We ran r2SCAN+U on the (001) surface of Ba7SrTi8O24 [I4mm] (remark: may be polar) and found that its γ_surf is 1.20 J m-2.